SnF₄ (bulk) (I4/mmm), etch reaction SnF4(s) + 4 HCOOH(g) → Sn(HCOO)4(g) + 4 HF(g)
functional: ωB97M-V//r2SCAN+rVV10
remark: only r2SCAN+rVV10 has a lab check's verdict
overall reaction energy, normalized per atom removed: 1.56 eV

sixfold-coordinated site on ScF₃(100), reaction Sc* + 3 F* + 3 H(Me2amd)(g) → Sc vacancy + Sc(Me2amd)3(g) + 3 HF(g) (Me2amd = N,N'-dimethylacetamidinate) at a top Sc atom (originally bonded to 6 F), 1.62 nm² surface cell
functional: r2SCAN+rVV10
remark: this method missed its lab check on which materials etch; includes a rearrangement of the surface; the vacancy's form may be peculiar to r2SCAN+rVV10
overall reaction energy, normalized per atom removed: 5.65 eV